GAM predicts that a N_S center in Sc2S in P63mc (1/8 substitution) (remark: doubtful: the average over energy may be far from the value at the Fermi level itself, and can even change the other way) has a N(E) within ~0.4 eV of EF of 0.912 states/eV per atom.
TM gives a C_B center in iridium monoboride in P-6m2 (1/18 substitution) a N(E) within ~0.4 eV of EF of 0.345 states/eV per atom.
DFT-PBEsol predicts that a Ga_In center (next to 3 Bi, 6 In and 3 Sn) in In3SnBi in C2/m (1/18 substitution) has an atomic volume change ΔΩ/Ω0 of -1.176 %.
hybrid DFT (HSE06) predicts that a V_Ge^0 center (site 4 of 6) in SnGe6 in P-1 (28-atom host supercell, Ge-rich regime) (remark: doubtful: it includes the strain energy of another functional's geometry) has a defect formation energy of 2.03 eV.
DFT-PBEsol gives a V_Br^0 center in CuGaBr4 in I-4 (30-atom supercell, elemental reference states) a defect formation energy of 2.68 eV.
HISS predicts that the (001) surface of Co2SnGe in P21/c (8.1 Å film) has a WF of 4.66 eV.
DFT-PBEsol predicts that CoPd2 in I4/mmm (remark: without LO-TO splitting) has a highest Γ-point phonon frequency of 250 cm-1.
DFT (r2SCAN) predicts that ordered Hg0.5Mg0.5Te (11-20) in R3m (9.2 Å slab) has a calculated Eg^dir of 1.634 eV.
EAM (force field) predicts that CoPt2Cu in R-3m (remark: without LO-TO splitting) has a highest Γ-point phonon frequency of 250 cm-1.
DFT (r2SCAN) predicts that Cr12GaSn2 in I4/m has a heat of formation of 0.34 eV per atom.
hybrid DFT (HSE06) predicts that Ca2ScIn3O8 in Cm has a heat of formation of -2.39 eV per atom.
HSE03 gives a Mn_Ru center (site 1 of 2) in Ba4LaRu3O12 in C2/m (1/6 substitution) a M_tot per cell of 13 Bohr magnetons and a maximum local spin moment of 2.614 Bohr magnetons.
rev-vdW-DF2 gives La2PtSn2 (010) in C2/m (9.3 Å slab) a calculated band gap Eg of 0.00 eV.
SevenNet-0 (machine-learned potential) predicts that a Ge_Si center in orthorhombic Pt3Si (1/8 substitution) has a substitution energy E_sub of 0.80 eV.
mBEEF predicts that Ba2AgO3 in Immm has a N(E) within ~0.4 eV of EF of 0.114 states/eV per atom.
DFT (r2SCAN) predicts that ordered Ta2Mo0.5W0.5O6 in C2/m (remark: doubtful: the cell and its end members may not have kept one structure) has a mixing enthalpy with respect to P-31m Ta2MoO6 and P-31m Ta2WO6 of -18.81 meV atom⁻¹.